Simulation summary

## Ni2MnAl in P4/mmm
GGA-PBE results
remark: doubtful: it includes the strain energy of another functional's geometry
ΔH_mix relative to NiAl (Pm-3m) and NiMn (Pm-3m): -25.36 meV per atom

## (11-20) Y2ScAlO6 surface in P-6m2, 5.3 Å film
WC results
remark: doubtful: it includes the strain energy of another functional's geometry
surface formation energy: 1.36 J m⁻²

## InGaAlAs3 in Imm2, (010) surface, 10.3 Å film
WC results
electron affinity (EA): 4.15 eV

## GeBiTe2 in R-3m, neutral Te_Ge, 28-atom cell
GGA-PBE results
remark: doubtful
DOS within ~0.4 eV of E_F: 0.505 states/eV per atom

## B2NP in P3m1
HSE results
computed widest band gap in the vicinity of the Fermi level: 1.009 eV
computed highest occupied to lowest unoccupied eigenvalue gap: 1.009 eV

## CaBe2Ge2 in P4/nmm, (100) surface, 3.9 Å film
RPBE+D3 results
remark: doubtful: it includes the strain energy of another functional's geometry
surface formation energy: 1.09 J m⁻²

## IrO2 in P42/mnm, (100) surface, 4.5 Å film
GGA-PBEsol results
DOS within ~0.2 eV of E_F: 0.934 states/eV per atom

## CoNiAl2 in Cmcm
GGA-PBE results
length of lattice vector a: 5.692 angstrom
cell parameter along the b axis: 8.178 angstrom
unit cell dimension c: 4.087 angstrom
density: 5.991 g cm⁻³
nearest-neighbor distance averaged over all atoms: 2.468 angstrom
smallest interatomic separation: 2.466 angstrom

## (11-20) ordered InP0.4As0.2Sb0.4 surface in R3m, 4.4 Å film
WC results
remark: doubtful: it includes the strain energy of another functional's geometry
surface formation energy: 0.42 J m⁻²

## MoCoGe in P31m, As substituting for Ge (next to 3 Co and 6 Mo), 1 in 9
MACE-MPA-0 (machine-learned potential) results
ΔE_sub: -0.19 eV

## Ge4SSe2Te in Pm
r²SCAN results
computed widest band gap in the vicinity of the Fermi level: 0.845 eV
computed highest occupied to lowest unoccupied eigenvalue gap: 0.845 eV

## Zn3TeO6 in R3, neutral Va_Zn (site 1 of 3), 40-atom cell
r²SCAN results
computed widest band gap in the vicinity of the Fermi level: 1.765 eV
computed highest occupied to lowest unoccupied eigenvalue gap: 0.108 eV